Calculated properties

r2SCAN+D4 gives AcBi2O4I (space group P4/mmm) an enthalpy of formation of -2.1 eV/atom.
r2SCAN predicts that half-Heusler CaAuBi has an enthalpy of formation of -0.8 eV/atom.
r2SCAN gives ThRuSi (space group P4/nmm, #129) an enthalpy of formation of -0.8 eV/atom.
r2SCAN predicts that BaPdAl (space group I4_1md, #109) has an enthalpy of formation of -0.5 eV/atom.